NaTbSe2 (R-3m): calculated and measured properties

### Lattice constant a
| source | value | notes |
|---|---|---|
| lab | 4.142 Å | α-NaFeO2 type, hexagonal axes |
| PBEsol | 4.112 Å | calculated |

### Lattice constant c
| source | value | notes |
|---|---|---|
| lab | 20.8 Å | α-NaFeO2 type, hexagonal axes |
| PBEsol | 20.63 Å | calculated |